First-principles data

[HSE06-D3(BJ)//r²SCAN+rVV10 with a ωB97M-V cluster correction] α-cristobalite SiO2(101) with 4.9 NH2 per nm², etch step (*O)3Si(NH2) + HF(g) → (*O)2SiF(NH2) + *OH (HF breaking the Si-O back bond, with a neighbouring group of the surface as the proton's relay), 1.63 nm² cell (remark: not checked against measurements; the surface is metastable, as it has a lower form): adsorption energy before reaction (negative if bound) = -0.70 eV, reaction energy (from the separated reactants to the product) = -0.23 eV
[RPBE//r²SCAN+rVV10] β-Si3N4(0001) slab with 6.0 NH2 and 6.0 NH surface sites per nm², reaction N-H* + SiHMe(OEt)2 → N-SiHMe(OEt)* + EtOH (first ligand exchange), lateral cell size 1.50 nm² (remark: not checked against measurements): adsorption energy before reaction (negative if bound) = 0.29 eV, reaction energy (from the separated reactants to the separated products) = 0.56 eV, reaction energy (from the separated reactants to the separated products, at the best site found) = 0.51 eV, reaction energy (from the separated reactants to the adsorbed products, before desorption) = 1.21 eV, desorption energy of the gaseous product = -0.65 eV
[RPBE//r²SCAN+rVV10] Si(111) with a monolayer of Br (one on each outermost Si atom), etch step (*Si)3SiBr + NH3(g) → (*Si)3Si(NH2) + HBr(g) (NH3 replacing Br), 1.15 nm² slab model (remark: not checked against measurements): adsorption energy before reaction (negative if bound) = 0.03 eV, reaction energy (from the separated reactants to the separated products) = 0.28 eV, reaction energy (from the separated reactants to the adsorbed products, before desorption) = 0.31 eV, desorption energy of the gaseous product = -0.03 eV
[rev-vdW-DF2//r²SCAN+rVV10] Ge(100)-(2×1):F with one F per dimer atom, etch step (*Ge)2(*GeF)GeF + H2O(g) → (*Ge)2GeF(OH) + *GeHF (H2O breaking the Ge-Ge dimer bond), 1.28 nm² slab model (remark: not checked against measurements): adsorption energy before reaction (negative if bound) = -0.63 eV, reaction energy (from the separated reactants to the product) = -0.60 eV
[RPBE//r²SCAN+rVV10] ScF3(100) (6-fold coordinated site), ligand transfer F* + TiCl4 → Cl* + TiFCl3, which hands Cl to a top Sc atom (originally bonded to 6 F), A = 1.62 nm² per surface cell (remark: not checked against measurements): adsorption energy before reaction (negative if bound) = 0.05 eV, reaction energy (from the separated reactants to the separated products) = 0.08 eV, reaction energy (from the separated reactants to the adsorbed products, before desorption) = 0.30 eV, desorption energy of the gaseous product = -0.22 eV